Simulation summary

r²SCAN on HSE06 geometries predicts that W on Hf's site next to interstitial O in monoclinic HfO2 (P21/c) (charge -1, spin 1/2, about C1 symmetry, nucleus: Hf with 8 O at 2.06 to 2.44 Å, 3.4 Å from the atom with the most spin) has a spin density integrated over the atom's Voronoi cell of 0.005 electrons.

r²SCAN on HSE06 geometries predicts that a complex of a boron dopant on a carbon site and a phosphorus dopant on a silicon site (BC–PSi) in 4H-silicon carbide (4H polytype, charge +1, spin 1/2, on the quasi-cubic site of C and the quasi-cubic site of Si, about C1 symmetry, nucleus: Si with 4 C at 1.88 to 1.91 Å, 4.78 Å from the atom with the most spin, mean of 2 alike) has a spin density integrated over the atom's Voronoi cell of 0.011 electrons.

r²SCAN on HSE06 geometries predicts that a complex of a substitutional gallium atom and an interstitial chromium atom (Ga(Si)–Crᵢ) in silicon-I (charge +1, spin 2, about Cs symmetry, nucleus: Si with 4 Si at 2.33 to 2.42 Å and 1 Cr at 2.52 Å, 2.52 Å from the atom with the most spin, mean of 2 alike) has a spin density integrated over the atom's Voronoi cell of 0.071 electrons.